Ru6Rh6CuNi3 (Fmm2)
functional: r2SCAN+rVV10
E_f: 0.10 eV per atom

UAsTe (No. 129)
functional: GGA-PBEsol
E_f: -0.57 eV per atom

MgNi2Al (P63/mmc)
functional: r²SCAN
E_f: -0.30 eV per atom

HfNiSi3 (No. 65)
functional: AM05
remark: doubtful: it includes the strain energy of another functional's geometry
E_f: -0.64 eV per atom

Mg3Zn4S5Se2 (No. 160)
functional: GGA-PBEsol
E_f: -0.98 eV per atom

Ta2NbW5 (No. 65)
functional: HSE
E_f: -0.08 eV per atom

Sc2O3 (R3m)
functional: MACE-MPA-0+D3(BJ) (machine-learned potential)
E_f: -3.64 eV per atom
experiment: Sc2O3 (C-type (bcc), Ia-3): formation enthalpy -1909 kJ/mol (298.15 K)

CuScSe2 (No. 156)
functional: PET-OMat-S (machine-learned potential)
E_f: -1.09 eV per atom

Sc2Co3Fe (No. 194)
functional: HSE
remark: doubtful
E_f: -0.30 eV per atom

Ba2Au6In (No. 225)
functional: r²SCAN
E_f: -0.62 eV per atom

CsVSb (P4/nmm)
functional: GGA-PBEsol
E_f: -0.08 eV per atom

Pd2AuIn (No. 123)
functional: HSE
E_f: -0.59 eV per atom

Cd2Be3S5 (No. 119)
functional: revTPSS
remark: doubtful: it includes the strain energy of another functional's geometry
E_f: -0.80 eV per atom

SrV2O6 (strontium metavanadate) (No. 162)
functional: LDA
remark: doubtful: it includes the strain energy of another functional's geometry
E_f: -2.85 eV per atom

Hf2Ir2Co2InSi (No. 115)
functional: PET-OMat-S (machine-learned potential)
E_f: -0.46 eV per atom

Cu2B2SSe3 (No. 5), C2 site ordering, fraction of unlike pairs = 42%
functional: GGA-PBEsol
remark: doubtful: it relaxed to a cell whose proportions differ from the given one's by over 8%
E_f: -0.19 eV per atom

ReFe2Si3 (No. 65)
functional: vdW-DF2
remark: doubtful: it includes the strain energy of another functional's geometry
E_f: 0.13 eV per atom

BaLaGe2 (Cmcm)
functional: HSE
remark: doubtful: it includes the strain energy of another functional's geometry
E_f: -0.78 eV per atom

Zr4O2SbS (P-6m2)
functional: HSE
E_f: -1.68 eV per atom

Ba2MnWO6 (I4/mmm)
functional: HSE
remark: not the ground state
E_f: -2.62 eV per atom

PdIn3 (No. 59)
functional: PET-OMat-S (machine-learned potential)
E_f: -0.22 eV per atom

TaIr3O8 (No. 148)
functional: vdW-DF-C09
E_f: -1.54 eV per atom

K2CaPbI6 (Fm-3m)
functional: HSE
E_f: -1.39 eV per atom

C11H15AuCl2N2O2 (P1)
functional: rVV10
remark: doubtful: the cell isn't fully relaxed
E_f: -0.27 eV per atom

La3YBiSb3 (Amm2)
functional: LAK
remark: doubtful: it includes the strain energy of another functional's geometry
E_f: -1.27 eV per atom

HfZr2PtSe8 (No. 12)
functional: PET-OMat-S+D3(BJ) (machine-learned potential)
E_f: -1.03 eV per atom

CaAs2O4 (No. 139)
functional: HSE
remark: doubtful: it includes the strain energy of another functional's geometry
E_f: -1.54 eV per atom

ScSi2 (scandium disilicide) (No. 12)
functional: GGA-PBEsol
E_f: -0.36 eV per atom

Zr2WMo (P4mm)
functional: BEEF-vdW
E_f: 0.04 eV per atom

AgBiS (No. 1)
functional: r2SCAN+D3(BJ)-ATM
E_f: -0.12 eV per atom

NaLiNb2Se4 (P-3m1)
functional: mBEEF
E_f: -1.09 eV per atom

CrFe3PtNi (No. 6)
functional: vdW-DF2
remark: doubtful: it includes the strain energy of another functional's geometry
E_f: 0.15 eV per atom